Simulation summary

Sr<sub>2</sub>MgSn<sub>2</sub> [C2/m, no. 12] was studied in r²SCAN, where its orbital-resolved DOS at E<sub>F</sub> for Sr 4d (eV⁻¹ per Sr atom) equals 0.11, its orbital-resolved DOS at E<sub>F</sub> for Sn 5s (eV⁻¹ per Sn atom) equals 0.014 and its orbital-resolved DOS at E<sub>F</sub> for Sn 5p (eV⁻¹ per Sn atom) equals 0.079.